DFT results

With HSE06+D3(BJ), we obtain for AlGaSnI6 in R3, rhombohedral (-0.5% [1-100] uniaxial strain) a calculated Eg of 2.8 eV. With M08-SO, we obtain for TiSi3C4 in Amm2, orthorhombic (biaxial ε∥ = -2%, (001) plane) a calculated Eg of 4.9 eV.